First-principles data

formula  symmetry  case  method  remark  result
Sn5O2(PO4)2  P-1  hole-type charge carriers  HSE06 with spin–orbit coupling  -  thermopower at 900 K for a doping level of 1e+18 cm⁻³ 753 μV/K; thermopower at 900 K for a doping level of 1e+19 cm⁻³ 555 μV/K; thermopower at 900 K for a doping level of 1e+20 cm⁻³ 358 μV/K; thermopower at 900 K for a doping level of 1e+21 cm⁻³ 172 μV/K
KScS2  R-3m  hole-type charge carriers  HSE06 with spin–orbit coupling  -  thermopower at 900 K for a doping level of 1e+18 cm⁻³ 687 μV/K; thermopower at 900 K for a doping level of 1e+19 cm⁻³ 489 μV/K; thermopower at 900 K for a doping level of 1e+20 cm⁻³ 294 μV/K; thermopower at 900 K for a doping level of 1e+21 cm⁻³ 115 μV/K
Sr2SnO4  P42/ncm  electrons  r2SCAN with spin–orbit coupling  -  thermopower at 900 K for a doping level of 1e+18 cm⁻³ -522 μV/K; thermopower at 900 K for a doping level of 1e+19 cm⁻³ -326 μV/K; thermopower at 900 K for a doping level of 1e+20 cm⁻³ -147 μV/K
RbVO2(SO4)·3H2O  P2_1  electron carriers  HSE06 with spin–orbit coupling  The electrons are so heavy that they may hop rather than move in bands, which the calculation assumes  thermopower at 900 K for a doping level of 1e+18 cm⁻³ -800 μV/K; thermopower at 900 K for a doping level of 1e+19 cm⁻³ -602 μV/K; thermopower at 900 K for a doping level of 1e+20 cm⁻³ -403 μV/K; thermopower at 900 K for a doping level of 1e+21 cm⁻³ -198 μV/K
SrZr(PO4)2  P-1  hole-type charge carriers  r2SCAN with spin–orbit coupling  The holes are so heavy that they may hop rather than move in bands, which the calculation assumes  thermopower at 900 K for a doping level of 1e+18 cm⁻³ 836 μV/K; thermopower at 900 K for a doping level of 1e+19 cm⁻³ 638 μV/K; thermopower at 900 K for a doping level of 1e+20 cm⁻³ 440 μV/K; thermopower at 900 K for a doping level of 1e+21 cm⁻³ 245 μV/K
Cd3BeSe4  P-43m  hole-type charge carriers  HSE06 with spin–orbit coupling  -  thermopower at 900 K for a doping level of 1e+18 cm⁻³ 746 μV/K; thermopower at 900 K for a doping level of 1e+19 cm⁻³ 547 μV/K; thermopower at 900 K for a doping level of 1e+20 cm⁻³ 352 μV/K; thermopower at 900 K for a doping level of 1e+21 cm⁻³ 175 μV/K
CuPS3  P4_2/mnm  electron carriers  r2SCAN with spin–orbit coupling  The undoped crystal's own electrons and holes change the coefficient by 10 μV/K or more up to 10¹⁸ per cm³ at 900 K, and the second set's often at heavier doping and lower temperature too. Those values hang on the gap, and on giving electrons and holes the same relaxation time. r2SCAN usually makes a gap too narrow. HSE06 gives these bands a gap of 2.23 eV  thermopower at 900 K for a doping level of 1e+18 cm⁻³ -704 μV/K; thermopower at 900 K for a doping level of 1e+19 cm⁻³ -573 μV/K; thermopower at 900 K for a doping level of 1e+20 cm⁻³ -375 μV/K; thermopower at 900 K for a doping level of 1e+21 cm⁻³ -175 μV/K
AuAsSe  Pca21  holes  HSE06 with spin–orbit coupling  -  thermopower at 900 K for a doping level of 1e+18 cm⁻³ 117 μV/K; thermopower at 900 K for a doping level of 1e+19 cm⁻³ 449 μV/K; thermopower at 900 K for a doping level of 1e+20 cm⁻³ 284 μV/K; thermopower at 900 K for a doping level of 1e+21 cm⁻³ 103 μV/K
SrSiF6 (strontium fluorosilicate)  R-3m  electron carriers  r2SCAN with spin–orbit coupling  -  thermopower at 900 K for a doping level of 1e+18 cm⁻³ -550 μV/K; thermopower at 900 K for a doping level of 1e+19 cm⁻³ -353 μV/K; thermopower at 900 K for a doping level of 1e+20 cm⁻³ -168 μV/K
Na2UW2O10  P-1  electron carriers  r2SCAN with spin–orbit coupling  The electrons are so heavy that they may hop rather than move in bands, which the calculation assumes  thermopower at 900 K for a doping level of 1e+18 cm⁻³ -775 μV/K; thermopower at 900 K for a doping level of 1e+19 cm⁻³ -577 μV/K; thermopower at 900 K for a doping level of 1e+20 cm⁻³ -378 μV/K; thermopower at 900 K for a doping level of 1e+21 cm⁻³ -172 μV/K
BaCa6V4O17  R-3m  electron carriers  r2SCAN with spin–orbit coupling  The electrons are so heavy that they may hop rather than move in bands, which the calculation assumes  thermopower at 900 K for a doping level of 1e+18 cm⁻³ -866 μV/K; thermopower at 900 K for a doping level of 1e+19 cm⁻³ -667 μV/K; thermopower at 900 K for a doping level of 1e+20 cm⁻³ -469 μV/K; thermopower at 900 K for a doping level of 1e+21 cm⁻³ -268 μV/K
CdSe (cadmium selenide)  R3m  electron carriers  HSE06 with spin–orbit coupling  -  thermopower at 900 K for a doping level of 1e+18 cm⁻³ -365 μV/K; thermopower at 900 K for a doping level of 1e+19 cm⁻³ -182 μV/K; thermopower at 900 K for a doping level of 1e+20 cm⁻³ -61 μV/K